First-principles data

MS-B86bl run on Mg4AsPN6 in Cm finished: mean electron mass = 0.33 electron masses
r²SCAN run on Ag3CuAl4 in P4/mmm, no. 123 finished: density = 6.565 g/cm³, mean distance to the nearest neighbour = 2.744 Å, lattice constant a = 2.835 Å, lattice constant c = 15.59 Å, mean distance from the Cu site to its 8 nearest neighbours = 2.592 Å
GW (G0W0 from r2SCAN) run on ordered CaIn1.5Ga0.5Te4 in Pm, no. 6, +1.2% (010) biaxial strain finished: calculated band gap = 1.7 eV
r2SCAN+D4 run on RbLiCdSeS in C222_1, no. 20 finished: calculated band gap = 2.3 eV